Compound, System, Functional, Remark, ETS − E(separated reactants) [eV], Reverse activation barrier measured from the adsorbed final state [eV]
α-cristobalite SiO2(101) terminated by 4.9 non-geminal single silanol groups per nm², "reaction O-AlMe(OiPr)* + OH → O-Al(OH)(OiPr)* + Me (ligand's substitution by a radical; following O-H* + AlMe2(OiPr) → O-AlMe(OiPr)* + CH4; the grafted Al is bonded to one O and one OH of the surface), periodic surface cell, 1.63 nm²", RPBE//r²SCAN+rVV10, not checked against measurements; a barrierless path may exist; the saddle may be that of another motion, -1.05, 0.93